Simulation summary

Ru(0001) at a terrace loading of 1.0 I/nm², etch step *Ru + *I → RuI(g) (the Ru is an adatom, and takes I from the terrace), surface unit cell of 1.01 nm² by r2SCAN+rVV10 (remark: the saddle covers only part of the step) -> QTAIM charge of the reacting I atom in the transition state -0.24 e